- hexagonal Rh2Al5 (space group No. 194), Cd on the Al site (next to 6 Al and 6 Rh), 1 in every 20 substituted: SCAN (remark: doubtful: it includes the strain energy of another functional's geometry) substitutional energy 1.99 eV
- triclinic Sc8Al8SO23 (space group No. 1): vdW-DF2 computed largest gap near E_F 4.008 eV, computed highest occupied to lowest unoccupied eigenvalue gap 4.008 eV
- triclinic Zn6S3SeTe2 (space group No. 1), Cl on the S site (site 1 of 3), 1 in every 6 substituted: PET-OMat-S (machine-learned potential) substitutional energy 0.55 eV
- Y2PdGa (space group Fm-3m), (110) surface, 12.4 Å film: LDA electronic density of states near the Fermi level (within about 0.2 eV) 0.762 states/eV per atom
- A15 V3Ni: PBEsol electronic density of states near the Fermi level (within about 0.4 eV) 1.323 states/eV per atom, shear modulus (VRH average) 103.8 GPa, Hill-averaged Young's modulus 268.8 GPa, elastic tensor component C11 406.1 GPa, elastic tensor component C12 124.6 GPa, elastic tensor component C44 84.48 GPa
- Sc4RuZnGa2 (space group R-3m), Au substituting for Ru, 1 in 4: PBEsol substitutional energy -0.46 eV
- monoclinic BaPdO3(110) slab (space group No. 12), 9.7 Å slab: r²SCAN+SOC electron affinity (EA) 2.25 eV
- tetragonal CuZn8 (space group No. 139): HSE12s electronic density of states near the Fermi level (within about 0.2 eV) 0.273 states/eV per atom